Simulation summary

When the surface reaction cyclo[C(CHCH3)CHCHCHCH](ads) → cyclo[C(CHCH2)CHCHCHCH](ads) + H(ads) on Rh(211) is calculated with optB88-vdW//rev-vdW-DF2 (remark: the same calculation in rev-vdW-DF2 missed its lab check), the activation energy (E_a) relative to the adsorbed reactant state is 0.47 eV and the saddle-point energy with respect to the gaseous reactant is -3.09 eV.
When the reaction Mo(PhMe)2* → Mo(PhMe)* + PhMe* on Mo(110) is calculated with RPBE//rev-vdW-DF2 (remark: the path may rise further; only an estimate, as no saddle converged), the activation energy (E_a) relative to the adsorbed reactant state is 1.05 eV and the saddle-point energy with respect to the gaseous reactant is 1.09 eV.
When the surface reaction cyclo[C(CH2CH3)CH2CH2CH2CHCH](ads) → cyclo[C(CH2CH3)CH2CH2CHCHCH](ads) + H(ads) on Ru(0001) is calculated with RPBE//rev-vdW-DF2, the activation energy (E_a) relative to the adsorbed reactant state is 0.46 eV.